When the reaction CoCp(CO)2(g) + 2 Si2Cl6(g) + 5/2 H2(g) → CoSi(s) + 3 SiCl4(g) + CH3CH2CH3(g) + C2H2(g) + 2 CO(g) is calculated with r2SCAN+rVV10//rev-vdW-DF2 (remark: this method missed its lab check, putting depositions too far uphill), the electronic reaction energy is 0.01 eV, the reaction free energy with each gas at 1 bar (200 °C) is -0.93 eV, the reaction free energy with each gas at 1 bar (300 °C) is -1.17 eV and the reaction free energy with each gas at 1 bar (400 °C) is -1.39 eV.
We ran r2SCAN+rVV10//rev-vdW-DF2 on the reaction Co(CH2CHCH2)(CO)3(g) + 2 SiCl4(g) + 3 H2(g) → CoSi2(s) + 3/2 C2H2(g) + 3 CO(g) + 8 HCl(g) (remark: this method missed its lab check, putting depositions too far uphill) and found that its electronic reaction energy is 11.17 eV, its reaction free energy with each gas at 1 bar (200 °C) is 6.07 eV, its reaction free energy with each gas at 1 bar (300 °C) is 5.10 eV and its reaction free energy with each gas at 1 bar (400 °C) is 4.14 eV.
We ran optB88-vdW//rev-vdW-DF2 on the reaction Ir(hfac)(CO)2(g) + 5 HCOOH(g) → Ir(s) + 2 CO2(g) + 10 CO(g) + 5/2 H2(g) + 6 HF(g) (hfac: hexafluoroacetylacetonate) (remark: this method missed its lab check, putting depositions too far uphill) and found that its electronic reaction energy is 6.92 eV, its reaction free energy with each gas at 1 bar (200 °C) is -4.56 eV, its reaction free energy with each gas at 1 bar (300 °C) is -6.66 eV and its reaction free energy with each gas at 1 bar (400 °C) is -8.76 eV.
We ran optB88-vdW//rev-vdW-DF2 on the reaction MoH2Cp2(g) + 2/3 CH3OH(g) → Mo(s) + 10/3 CH3CCH(g) + 2/3 HCHO(g) (remark: this method missed its lab check, putting depositions too far uphill) and found that its electronic reaction energy is 4.86 eV, its reaction free energy with each gas at 1 bar (200 °C) is 2.47 eV, its reaction free energy with each gas at 1 bar (300 °C) is 2.00 eV and its reaction free energy with each gas at 1 bar (400 °C) is 1.54 eV.
When the reaction Sc(Me-amd)3(g) + SiH4(g) → ScSi(s) + 3 C2H4(g) + 6 HCN(g) + 13/2 H2(g) (Me-amd: N,N'-dimethylacetamidinate) is calculated with RPBE//rev-vdW-DF2 (remark: this method missed its lab check, putting depositions too far uphill), the electronic reaction energy is 11.93 eV, the reaction free energy with each gas at 1 bar (200 °C) is 1.14 eV, the reaction free energy with each gas at 1 bar (300 °C) is -0.75 eV and the reaction free energy with each gas at 1 bar (400 °C) is -2.65 eV.
When the reaction Cu(hfac)(cod)(g) + 4 O2(g) + 5/3 NH3(g) → Cu(s) + cod(g) + 5 CO2(g) + 5/6 N2(g) + 6 HF(g) (cod: 1,5-cyclooctadiene, hfac: hexafluoroacetylacetonate) is calculated with RPBE//rev-vdW-DF2 (remark: this method missed its lab check, putting depositions too far uphill), the electronic reaction energy is -19.05 eV, the reaction free energy with each gas at 1 bar (200 °C) is -23.53 eV, the reaction free energy with each gas at 1 bar (300 °C) is -24.41 eV and the reaction free energy with each gas at 1 bar (400 °C) is -25.30 eV.
We ran optB88-vdW//rev-vdW-DF2 on the reaction Hf(N(CH3)2)3Cp(g) + SiCl4(g) → HfSi(s) + 4 C2H4(g) + 3 HCN(g) + 4 HCl(g) (remark: this method missed its lab check, putting depositions too far uphill) and found that its electronic reaction energy is 11.40 eV, its reaction free energy with each gas at 1 bar (200 °C) is 3.96 eV, its reaction free energy with each gas at 1 bar (300 °C) is 2.60 eV and its reaction free energy with each gas at 1 bar (400 °C) is 1.24 eV.
We ran optB88-vdW//rev-vdW-DF2 on the reaction of PtF₆ gas with 3 HCOOH gas to form solid platinum, 3 CO₂(g) and 6 HF(g) (remark: this method missed its lab check, putting depositions too far uphill) and found that its electronic reaction energy is -8.36 eV, its reaction free energy with each gas at 1 bar (200 °C) is -11.63 eV, its reaction free energy with each gas at 1 bar (300 °C) is -12.27 eV and its reaction free energy with each gas at 1 bar (400 °C) is -12.92 eV.
We ran rev-vdW-DF2 on the overall reaction MoO₂Cl₂(g) + 10 SiHCl₃(g) = MoSi₂(s) + 8 SiCl₄(g) + 3 H₂(g) + 2 H₂O(g) (remark: this method missed its lab check, putting depositions too far uphill) and found that its electronic reaction energy is -2.37 eV, its reaction free energy with each gas at 1 bar (200 °C) is -2.42 eV, its reaction free energy with each gas at 1 bar (300 °C) is -2.46 eV and its reaction free energy with each gas at 1 bar (400 °C) is -2.51 eV.
When the reaction Ni(tmeda)Cl2(g) + 1/2 Si2H6(g) → Ni(s) + tmeda(g) + SiCl2(g) + 3/2 H2(g) (tmeda: tetramethylethylenediamine) is calculated with rev-vdW-DF2 (remark: this method missed its lab check, putting depositions too far uphill), the electronic reaction energy is 0.39 eV, the reaction free energy with each gas at 1 bar (200 °C) is -1.26 eV, the reaction free energy with each gas at 1 bar (300 °C) is -1.56 eV and the reaction free energy with each gas at 1 bar (400 °C) is -1.86 eV.
We ran rev-vdW-DF2 on the reaction 1/2 [RhCl(CO)2]2(g) + 1/12 B2H6(g) → Rh(s) + 1/6 BCl3(g) + 2 CO(g) + 1/2 HCl(g) (remark: this method missed its lab check, putting depositions too far uphill) and found that its electronic reaction energy is 1.43 eV, its reaction free energy with each gas at 1 bar (200 °C) is -0.09 eV, its reaction free energy with each gas at 1 bar (300 °C) is -0.37 eV and its reaction free energy with each gas at 1 bar (400 °C) is -0.65 eV.
When the reaction 5 Ta(CH3)3Cl2(g) + 25/3 NH3(g) → Ta5N6(s) + 7/6 N2(g) + 15 CH4(g) + 10 HCl(g) is calculated with optB88-vdW//rev-vdW-DF2 (remark: this method missed its lab check, putting depositions too far uphill), the electronic reaction energy is -10.87 eV, the reaction free energy with each gas at 1 bar (200 °C) is -17.89 eV, the reaction free energy with each gas at 1 bar (300 °C) is -19.07 eV and the reaction free energy with each gas at 1 bar (400 °C) is -20.23 eV.